crystal	space group	case	theory	remark	result
Ni₂Si (dinickel silicide)	Pnma, No. 62	point defect Hf(Ni), most stable of the symmetry-inequivalent sites	DFT (r2SCAN)	-	QTAIM atomic charge q(Hf) 1.59 e; Hf magnetic moment 0 Bohr magnetons; relaxation volume 13.9 Å^3; minimum Hf-Si distance 2.60 angstrom; minimum Hf-Ni distance 2.60 angstrom
fluorinated m-HfO₂(-111) slab with 18.3 F atoms per nm² of surface	-	surface Hf atom (bonded to 3 O and 4 F, and to C of the adsorbate; 2.2 Å below the adsorbate-free surface's top heavy atom) beside intact adsorbed AlEt3, adsorbate coverage of 0.76 per nm²	r2SCAN on r2SCAN+rVV10 geometries	the surface is metastable, as it has a lower form; partly dissociated, with a bond stretched by over 18%; a bond of the surface opens	Bader charge on Hf in the ground state 2.62 e